First-principles data

compound  symmetry  functional  lowest optical phonon at the zone centre (negative if imaginary) [cm⁻¹]
Pd₃S  Cmcm  r2SCAN meta-GGA  67.41